- Ca6MgZn5 (space group Cmmm): DFT (r2SCAN) R at λ = 450 nm 59 %, R at λ = 550 nm 55 %, R at λ = 633 nm 50 %, R at λ = 650 nm 49 %
- hexagonal ordered Hf<sub>0.5</sub>Zr<sub>0.5</sub>Ni<sub>3</sub> (space group P6<sub>3</sub>/mmc): DFT (r2SCAN) R at λ = 450 nm 65 %, R at λ = 550 nm 61 %, R at λ = 633 nm 60 %, R at λ = 650 nm 61 %
- monoclinic Pd<sub>8</sub>Ge<sub>2</sub>As (space group C2/m): DFT (r2SCAN) R at λ = 450 nm 47 %, R at λ = 550 nm 55 %, R at λ = 633 nm 54 %, R at λ = 650 nm 54 %
- hexagonal Ta<sub>5</sub>Ge<sub>3</sub>C (space group P6<sub>3</sub>/mcm): DFT (r2SCAN) R at λ = 450 nm 48 %, R at λ = 550 nm 54 %, R at λ = 633 nm 55 %, R at λ = 650 nm 57 %
- hexagonal YPdAl (space group P-62m): DFT (r2SCAN) R at λ = 450 nm 45 %, R at λ = 550 nm 48 %, R at λ = 633 nm 51 %, R at λ = 650 nm 52 %
- tetragonal Ta<sub>5</sub>P<sub>4</sub> (space group I4/m): DFT (r2SCAN) R at λ = 450 nm 43 %, R at λ = 550 nm 47 %, R at λ = 633 nm 50 %, R at λ = 650 nm 50 %
- tetragonal Ti<sub>4</sub>MoFe<sub>3</sub> (space group P4/mmm): DFT (r2SCAN) R at λ = 450 nm 58 %, R at λ = 550 nm 59 %, R at λ = 633 nm 61 %, R at λ = 650 nm 60 %
- orthorhombic HoNiGa<sub>4</sub> (space group Cmcm): DFT (r2SCAN) R at λ = 450 nm 60 %, R at λ = 550 nm 60 %, R at λ = 633 nm 61 %, R at λ = 650 nm 62 %
- tetragonal La<sub>2</sub>Ni<sub>3</sub>GaSi<sub>4</sub> (space group P-4m2): DFT (r2SCAN) R at λ = 450 nm 47 %, R at λ = 550 nm 46 %, R at λ = 633 nm 48 %, R at λ = 650 nm 49 %
- YPt4Ag (space group F-43m): DFT (r2SCAN) R at λ = 450 nm 62 %, R at λ = 550 nm 55 %, R at λ = 633 nm 55 %, R at λ = 650 nm 56 %
- tetragonal Sc<sub>2</sub>ZrGaN (space group P4/mmm): DFT (r2SCAN) R at λ = 450 nm 53 %, R at λ = 550 nm 55 %, R at λ = 633 nm 55 %, R at λ = 650 nm 53 %
- orthorhombic Y<sub>2</sub>NiAu<sub>3</sub> (space group Pmm2): DFT (r2SCAN) R at λ = 450 nm 47 %, R at λ = 550 nm 53 %, R at λ = 633 nm 58 %, R at λ = 650 nm 59 %